Relaxed structures from a DFT study of Ru(EtCp)2 adsorbed on bare GaN(10-10)

They can include metastable forms and reference structures, such as a clean host or a free molecule. Learned potentials proposed many of the starting structures, and made any amorphous part.

A slab (C14Ga88H18N88Ru), relaxed in r2SCAN+rVV10 with the first 88 atoms held:
209
Lattice="14.069 0 0 -4.8031 12.853 0 0 0 33" pbc="T T F"
N 3.445 1.013 5
N 9.403 2.182 5
N 1.293 3.35 5
N 7.251 4.519 5
N -0.86 5.687 5
N 5.099 6.856 5
N 11.057 8.024 5
N 2.946 9.193 5
N 8.905 10.361 5
N 0.794 11.529 5
N 6.753 12.698 5
Ga 12.874 1.059 5.248
Ga 4.763 2.227 5.248
Ga 10.721 3.396 5.248
Ga 2.611 4.564 5.248
Ga 8.569 5.732 5.248
Ga 0.458 6.901 5.248
Ga 6.417 8.069 5.248
Ga -1.694 9.238 5.248
Ga 4.264 10.406 5.248
Ga -3.846 11.575 5.248
Ga 2.112 12.743 5.248
Ga 10.024 0.594 5.796
Ga 1.913 1.762 5.796
Ga 7.872 2.93 5.796
Ga -0.239 4.099 5.796
Ga 5.719 5.267 5.796
Ga -2.392 6.436 5.796
Ga 3.567 7.604 5.796
Ga 9.525 8.773 5.796
Ga 1.415 9.941 5.796
Ga 7.373 11.11 5.796
Ga -0.738 12.278 5.796
N 0.483 0.445 5.881
N 6.441 1.613 5.881
N 12.4 2.782 5.881
N 4.289 3.95 5.881
N 10.247 5.119 5.881
N 2.137 6.287 5.881
N 8.095 7.455 5.881
N -0.016 8.624 5.881
N 5.943 9.793 5.881
N -2.168 10.961 5.881
N 3.791 12.129 5.881
N 10.475 1.009 7.729
N 2.364 2.178 7.729
N 8.323 3.346 7.729
N 0.212 4.514 7.729
N 6.17 5.683 7.729
N -1.94 6.851 7.729
N 4.018 8.02 7.729
N 9.976 9.188 7.729
N 1.866 10.357 7.729
N 7.824 11.525 7.729
N -0.287 12.694 7.729
Ga 5.942 1.153 7.779
Ga 11.9 2.322 7.779
Ga 3.789 3.49 7.779
Ga 9.748 4.659 7.779
Ga 1.637 5.827 7.779
Ga 7.595 6.995 7.779
Ga -0.515 8.164 7.779
Ga 5.443 9.332 7.779
Ga -2.667 10.501 7.779
Ga 3.291 11.669 7.779
Ga 9.249 12.838 7.779
N 7.502 0.431 8.649
Ga 2.98 0.585 8.622
N 13.46 1.599 8.649
Ga 8.939 1.754 8.622
N 5.35 2.768 8.649
Ga 0.828 2.922 8.622
N 11.308 3.936 8.649
Ga 6.787 4.091 8.622
N 3.197 5.104 8.649
Ga -1.324 5.259 8.622
N 9.156 6.273 8.649
Ga 4.634 6.428 8.622
N 1.045 7.441 8.649
Ga 10.592 7.596 8.622
N 7.003 8.61 8.649
Ga 2.482 8.765 8.622
N -1.107 9.778 8.649
Ga 8.44 9.933 8.622
N 4.851 10.947 8.649
Ga 0.33 11.101 8.622
N -3.26 12.115 8.649
Ga 6.288 12.27 8.622
N 3.45 1.015 10.481
Ga 12.984 1.162 10.507
N 9.405 2.186 10.476
Ga 4.888 2.341 10.505
N 1.294 3.352 10.479
Ga 10.839 3.502 10.504
N 7.258 4.501 10.49
Ga 2.731 4.675 10.506
N -0.858 5.687 10.481
Ga 8.681 5.835 10.504
N 5.105 6.851 10.482
Ga 0.578 7.01 10.509
N 11.057 8.027 10.48
Ga 6.539 8.177 10.506
N 2.952 9.197 10.48
Ga -1.576 9.348 10.508
N 8.902 10.364 10.483
Ga 4.39 10.522 10.505
N 0.794 11.53 10.479
Ga -3.73 11.685 10.51
N 6.733 12.706 10.493
Ga 2.229 12.851 10.49
Ga 1.883 1.736 11.346
Ga -0.27 4.068 11.345
Ga 11.647 6.411 11.344
Ga 3.545 7.578 11.345
Ga 9.496 8.749 11.349
Ga 1.384 9.913 11.344
Ga -0.769 12.247 11.347
N 0.457 0.424 11.405
Ga 9.986 0.611 11.411
N 6.435 1.585 11.396
N 12.375 2.756 11.399
Ga 7.88 2.895 11.411
N 4.266 3.93 11.395
N 10.223 5.099 11.391
Ga 5.703 5.234 11.355
N 2.118 6.268 11.401
N 8.074 7.432 11.404
N -0.038 8.603 11.399
N 5.923 9.77 11.395
N -2.193 10.938 11.403
Ga 7.34 11.095 11.352
N 3.763 12.126 11.395
N 2.376 2.199 13.245
N 0.241 4.535 13.239
N -1.915 6.883 13.239
N 4.046 8.032 13.245
N 1.893 10.373 13.233
N -0.27 12.716 13.237
Ga 0.002 0.009 13.339
N 10.433 1.046 13.289
Ga 5.949 1.2 13.257
Ga 11.895 2.324 13.323
N 8.35 3.312 13.281
Ga 3.81 3.517 13.319
Ga 9.753 4.655 13.3
N 6.197 5.691 13.254
Ga 1.668 5.851 13.332
Ga 7.623 7.01 13.333
Ga -0.485 8.199 13.333
N 9.999 9.207 13.251
Ga 5.479 9.347 13.319
Ga -2.636 10.526 13.338
N 7.838 11.545 13.255
Ga 3.339 11.675 13.254
Ga -1.439 5.156 13.85
Ga 2.855 0.476 13.87
Ga 0.692 2.808 13.871
Ga 6.697 3.969 13.903
Ga 4.521 6.307 13.876
Ga 10.471 7.477 13.868
Ga 2.367 8.651 13.867
Ga 8.317 9.822 13.877
Ga 0.228 11.006 13.907
Ga 6.159 12.192 13.879
N 13.441 1.598 14.141
N 5.343 2.765 14.098
N 11.317 3.947 14.081
N 3.197 5.1 14.136
N 9.16 6.255 14.132
N 1.046 7.442 14.13
N 7.004 8.601 14.138
N -1.098 9.788 14.136
N 4.855 10.94 14.093
N -3.264 12.114 14.135
N 7.458 0.391 14.157
Ga 8.921 1.756 14.432
C 7.133 0.067 15.558
H 1.529 12.112 15.557
H 9.751 4.402 15.926
H 5.927 1.921 16.133
H 7.696 5.525 16.096
H 4.205 11.729 16.07
H 11.612 2.506 16.33
C 6.713 1.24 16.429
H 6.544 4.184 16.42
C 3.521 12.496 16.402
C 9.786 3.733 16.769
C 7.019 5.082 16.834
Ru 8.791 1.766 16.953
C 10.794 2.732 16.996
H 6.23 5.81 17.038
C 7.025 0.917 17.78
C 3.243 12.763 17.77
C 8.911 3.768 17.892
H 4.958 10.51 17.949
C 7.773 4.715 18.109
H 5.867 11.992 18.217
C 10.55 2.158 18.27
H 8.167 5.632 18.563
H 6.585 1.357 18.665
H 11.136 1.383 18.741
C 5.126 11.323 18.657
C 9.394 2.787 18.817
H 7.084 4.284 18.842
C 3.831 12.067 18.958
H 3.085 11.353 19.329
H 5.547 10.893 19.567
H 8.939 2.559 19.771
H 3.981 12.787 19.768

A slab (C14Ga88H18N88Ru), relaxed in r2SCAN+rVV10 with the first 88 atoms held:
209
Lattice="14.069 0 0 -4.8031 12.853 0 0 0 33" pbc="T T F"
N 3.445 1.013 5
N 9.403 2.182 5
N 1.293 3.35 5
N 7.251 4.519 5
N -0.86 5.687 5
N 5.099 6.856 5
N 11.057 8.024 5
N 2.946 9.193 5
N 8.905 10.361 5
N 0.794 11.529 5
N 6.753 12.698 5
Ga 12.874 1.059 5.248
Ga 4.763 2.227 5.248
Ga 10.721 3.396 5.248
Ga 2.611 4.564 5.248
Ga 8.569 5.732 5.248
Ga 0.458 6.901 5.248
Ga 6.417 8.069 5.248
Ga -1.694 9.238 5.248
Ga 4.264 10.406 5.248
Ga -3.846 11.575 5.248
Ga 2.112 12.743 5.248
Ga 10.024 0.594 5.796
Ga 1.913 1.762 5.796
Ga 7.872 2.93 5.796
Ga -0.239 4.099 5.796
Ga 5.719 5.267 5.796
Ga -2.392 6.436 5.796
Ga 3.567 7.604 5.796
Ga 9.525 8.773 5.796
Ga 1.415 9.941 5.796
Ga 7.373 11.11 5.796
Ga -0.738 12.278 5.796
N 0.483 0.445 5.881
N 6.441 1.613 5.881
N 12.4 2.782 5.881
N 4.289 3.95 5.881
N 10.247 5.119 5.881
N 2.137 6.287 5.881
N 8.095 7.455 5.881
N -0.016 8.624 5.881
N 5.943 9.793 5.881
N -2.168 10.961 5.881
N 3.791 12.129 5.881
N 10.475 1.009 7.729
N 2.364 2.178 7.729
N 8.323 3.346 7.729
N 0.212 4.514 7.729
N 6.17 5.683 7.729
N -1.94 6.851 7.729
N 4.018 8.02 7.729
N 9.976 9.188 7.729
N 1.866 10.357 7.729
N 7.824 11.525 7.729
N -0.287 12.694 7.729
Ga 5.942 1.153 7.779
Ga 11.9 2.322 7.779
Ga 3.789 3.49 7.779
Ga 9.748 4.659 7.779
Ga 1.637 5.827 7.779
Ga 7.595 6.995 7.779
Ga -0.515 8.164 7.779
Ga 5.443 9.332 7.779
Ga -2.667 10.501 7.779
Ga 3.291 11.669 7.779
Ga 9.249 12.838 7.779
N 7.502 0.431 8.649
Ga 2.98 0.585 8.622
N 13.46 1.599 8.649
Ga 8.939 1.754 8.622
N 5.35 2.768 8.649
Ga 0.828 2.922 8.622
N 11.308 3.936 8.649
Ga 6.787 4.091 8.622
N 3.197 5.104 8.649
Ga -1.324 5.259 8.622
N 9.156 6.273 8.649
Ga 4.634 6.428 8.622
N 1.045 7.441 8.649
Ga 10.592 7.596 8.622
N 7.003 8.61 8.649
Ga 2.482 8.765 8.622
N -1.107 9.778 8.649
Ga 8.44 9.933 8.622
N 4.851 10.947 8.649
Ga 0.33 11.101 8.622
N -3.26 12.115 8.649
Ga 6.288 12.27 8.622
Ga 7.037 0.003 10.509
N 3.446 1.018 10.48
Ga 12.995 1.168 10.509
N 9.407 2.183 10.481
Ga 4.884 2.341 10.508
N 1.292 3.353 10.483
Ga 10.844 3.509 10.509
N 7.252 4.52 10.48
Ga 2.73 4.676 10.51
N -0.867 5.692 10.487
Ga 8.69 5.845 10.508
N 5.099 6.858 10.48
Ga 0.574 7.008 10.507
N 11.06 8.025 10.476
Ga 6.54 8.18 10.509
N 2.949 9.195 10.48
Ga -1.577 9.346 10.505
N 8.908 10.356 10.481
Ga 4.387 10.517 10.508
N 0.797 11.532 10.481
Ga -3.731 11.681 10.507
N 6.757 12.696 10.483
Ga 10 0.568 11.348
Ga 1.885 1.738 11.348
Ga 7.847 2.907 11.348
Ga 5.693 5.244 11.349
Ga 3.539 7.579 11.348
Ga 1.389 9.916 11.345
Ga -0.764 12.256 11.344
N 0.462 0.422 11.407
N 6.42 1.595 11.402
N 12.379 2.76 11.402
N 4.266 3.931 11.405
Ga -0.27 4.079 11.35
N 10.225 5.099 11.397
N 2.112 6.268 11.406
Ga 11.64 6.424 11.377
N 8.071 7.433 11.399
N -0.037 8.604 11.399
Ga 9.505 8.737 11.365
N 5.921 9.772 11.403
N -2.187 10.944 11.397
Ga 7.352 11.079 11.352
N 3.77 12.11 11.402
N 10.498 1.023 13.248
N 8.346 3.366 13.244
N 6.19 5.703 13.245
N 4.035 8.039 13.248
N 9.998 9.194 13.23
N 1.89 10.376 13.244
N -0.266 12.719 13.243
Ga 0.008 0.003 13.338
Ga 5.97 1.182 13.333
N 2.384 2.195 13.25
Ga 11.923 2.347 13.331
Ga 3.815 3.515 13.336
N 0.229 4.534 13.251
Ga 9.773 4.7 13.321
Ga 1.659 5.851 13.338
N -1.938 6.878 13.265
Ga 7.636 7.015 13.333
Ga -0.497 8.182 13.318
Ga 5.473 9.352 13.332
Ga -2.649 10.515 13.312
N 7.849 11.535 13.257
Ga 3.321 11.694 13.333
Ga 2.856 0.469 13.874
Ga 8.819 1.644 13.872
Ga 0.702 2.81 13.875
Ga 6.669 3.983 13.875
Ga -1.45 5.154 13.885
Ga 4.513 6.315 13.874
Ga 2.355 8.651 13.874
Ga 8.33 9.805 13.888
Ga 0.212 10.995 13.861
Ga 6.169 12.152 13.876
N 7.501 0.429 14.133
N 13.456 1.594 14.138
N 5.349 2.768 14.137
N 11.299 3.931 14.129
N 3.193 5.103 14.138
N 9.152 6.266 14.14
N 1.034 7.441 14.142
Ga 10.486 7.522 14.051
N 6.997 8.6 14.134
N -1.103 9.784 14.118
N 4.849 10.94 14.137
N -3.26 12.103 14.143
H -1.912 8.421 15.886
H -0.984 6.243 15.969
H -3.731 10.366 15.999
H 10.784 5.137 16.243
C -2.926 8.273 16.242
C 10.191 9.361 16.381
H -0.945 4.731 16.904
C -1.329 5.753 16.893
C 11.223 5.762 17.032
C 10.61 7.121 16.956
C 9.053 8.85 17.074
H 8.148 9.393 17.298
C 9.314 7.491 17.422
H -0.844 6.316 17.693
H 8.632 6.836 17.942
H 10.939 5.298 17.98
Ru -3.241 8.77 18.354
H -1.491 11.063 18.784
H -0.439 8.606 19.139
C -1.956 10.244 19.311
C -1.4 8.941 19.501
C -3.237 10.263 19.936
H -1.503 6.214 19.968
H -3.919 11.099 19.963
H 10.031 5.977 20.107
C -2.326 8.147 20.247
C 10.6 8.972 20.504
C -2.106 6.742 20.713
C 10.679 5.97 20.986
H 9.711 8.672 21.037
H 10.896 4.934 21.247
H -1.498 6.769 21.626
H 10.12 6.409 21.814
